Si: silicon with 3 B and 1 Ga added, and 3 Si removed, in charge state −1, structure 985333 | PBEsol | relative energy (starting structure = 0): 0.04 eV